gaseous TeCl(NHtBu), name: (tert-butylamido)chlorotellurium | r²SCAN-D4//ωB97X-D3(BJ) (remark: not checked against measurements; the ion is at best metastable) | ionization energy (adiabatic): 7.61 eV
bare β-Si3N4(10-10), surface Si atom (bonded to 4 N; 0.6 Å below the adsorbate-free surface's top heavy atom; one of 3 alike) beside intact adsorbed SiMe3(NMe2), coverage 0.76 per nm² | PBEsol ΔSCF on r²SCAN+rVV10 geometries (remark: its lab check passed, but had no case like this; a bond of the surface opens) | Si 2p3/2 core ionization energy (relative to the vacuum level of the surface with no adsorbate, calibrated using one experimental peak): 108.03 eV | Si 2p3/2 binding energy shift relative to the substrate peak: 0.76 eV
NbSi2 (space group P6222), self-supporting film (orientation (10-11), thickness 1.13 nm), 29 atomic planes thick, silicon outermost on each side, initially 0.67 Å from the silicon plane beneath, conduction along [11-2-3] at 300 K | RPBE on rescaled r²SCAN geometries (remark: not checked against measurements; partly reconstructed from the ideal cut) | Sharvin conductance per unit width with E_F shifted by -0.2 eV: 3.00 G₀/nm | Sharvin conductance per unit width with E_F shifted by -0.1 eV: 2.98 G₀/nm | Sharvin conductance per unit width with E_F shifted by +0.1 eV: 3.65 G₀/nm | Sharvin conductance per unit width with E_F shifted by +0.2 eV: 3.16 G₀/nm
an O vacancy near the interface of orthorhombic Hf0.5Zr0.5O2(100) on amorphous Al2O3, 3.9 Å into the amorphous Al2O3 from interface 2, at a site bonded to 3 Al | r2SCAN (remark: one site in one model; a metastable level in HSE06; not converged with the cell's size; the same calculation in HSE06 missed its lab check) | ε(+1/0) − E_VBM (orthorhombic Hf0.5Zr0.5O2): 2.74 eV
interstitial H near the interface of amorphous Al2O3 on SnO(001), 0.2 Å into the SnO from interface 1, bonded to 1 O at charge +1, bonded to 1 Sn at charge -1, Fermi level at the VBM of SnO, against H2 molecules | r²SCAN+rVV10 (remark: one site in one model; not checked against measurements) | E^f (q = +1): 0.12 eV | E^f (q = 0): 1.51 eV | E^f (q = -1): 0.97 eV
Si0.5Ge0.5(100) in which the dimer Si carries OH and the dimer Ge carries H, alternating sides along the row, band of the skeletal bend at Si bonded to three C and O (mixed with the motion of the slab's own bonds; one mode per cell) at the reacting site after the step O-H* + SiMe3(NMe2) → O-SiMe3* + HNMe2, 1.2 nm² supercell | rev-vdW-DF2 (remark: not checked against measurements; one random arrangement of the alloy; the product may have lower forms) | I_IR per cell (E ⊥ surface): 3.2 km/mol
sinoite (Si2N2O), B(Si)-Al(Si) complex, lowest-energy configuration for each charge state | HSE06 (remark: the supercell may bias an open shell's anisotropy; its two charges lie on unlike sites or axes; a charge isn't stable at this strain; not checked against measurements) | Fermi level above E_V at which the stable charge state changes between +1 and 0, with +2% biaxial strain in the (001) plane: -0.016 eV
polar Pca2₁ Hf0.5Zr0.5O2 with cation-site Al and anion-site H fractions of 6.25% and 3.12% respectively, zero pressure, single Hf15Zr15Al2O62H2 SQS realization, uniform (no nucleation or domain walls) switching via Pbcm with through-plane O displacement past the cations | LDA (remark: the same calculation in r2SCAN+rVV10 missed its lab check; real films switch at far lower fields) | E_c,int from the path's maximum slope, forward direction: 16.3 MV/cm | E_c,int from the path's maximum slope, backward direction: 15.8 MV/cm
clean TiN(100) slab, surface Ti atom (bonded to 5 N, and to C of the adsorbate; 0.1 Å below the adsorbate-free surface's top heavy atom; one of 2 alike) beside intact adsorbed CF, adsorbed at an areal density of 0.86/nm² | r²SCAN+rVV10 (remark: at best metastable, as a reacted form is lower) | smallest bonded Ti–N distance: 2.04 angstrom | max. Ti-N bond distance: 2.21 angstrom | interatomic distance of the Ti-C bond (substrate to adsorbate): 2.18 angstrom
PF* → F* + P* on Pt(111) | rev-vdW-DF2 (remark: not checked against measurements) | reaction energy at infinite separation of the adsorbed species: 1.18 eV
the reaction SiH2CH3* → SiHCH3* + H* on Si-terminated ZrSi2(021) (axes c < a < b) | RPBE//rev-vdW-DF2 | barrier height from the adsorbed reactant to the transition state: 0.52 eV
the reaction MoO2I2(g) + 4 CH3OH(g) → Mo(s) + 4 HCHO(g) + 2 H2(g) + I2(g) + 2 H2O(g) | ωB97M-V with measured sublimation enthalpies (remark: this method missed its lab check) | 298 K reaction enthalpy: 2.98 eV
one Mn interstitial in porous carbon-doped oxide (SiCOH) with a methyl-to-Si ratio of 2/3, cell average, taking the minimum-energy configuration from each cell | PBEsol on r²SCAN geometries (remark: not checked against measurements; the glass is a bond-switching model) | (+2/+1) double donor level above the valence band: 2.58 eV | (+1/0) donor level above the valence band: 2.62 eV
second transition state in the aqueous cleavage of the W-N bond of WO2(OH)-NHWO2OH (a cluster model of the oxidised surface of a nitride of W) by H2O2 (keeping its O-O bond), 3 further explicit waters, etchant at 1 mol/L, a path on which the metal first binds the new group; at this point: W-N breaks | ωB97M-V/SMD//B3LYP-D4 | Wiberg index of the scissile W–N bond to the leaving group: 0.04 | partial charge on the central W from IAO population analysis: 2.08 e | leaving N atom charge (IAO): -0.92 e
otherwise uncovered AlAs(110), reaction CH3* → CH2* + H* (decomposition of an adsorbed fragment; the group's H moves to a surface Al atom that is two bonds from its site, and its C atom bonds to a surface As atom that is bonded to its site) at two bonded surface atoms (Al-CH3 and As-H), 1.36 nm² surface cell | RPBE//r²SCAN+rVV10 (remark: r2SCAN+rVV10 missed its lab check on barriers) | activation energy E_a: 3.00 eV | reverse activation energy: 1.66 eV
single Pt adatom at a densely packed step edge of Ir(100) | r²SCAN+rVV10 (remark: this method missed its lab check on barriers) | diffusion barrier for hops on the terrace above the step: 1.035 eV | step-edge diffusion barrier (hopping along the step's foot): 0.781 eV | hopping barrier for interlayer transport down the step, measured from the upper-edge site: 1.263 eV | ESB for a descending hop (descent transition state relative to terrace transition state): 0.175 eV | interlayer diffusion barrier by the exchange (push-out) mechanism, from the upper step edge: 1.594 eV | ES barrier for descent by exchange, E_saddle(step) − E_saddle(terrace): 0.506 eV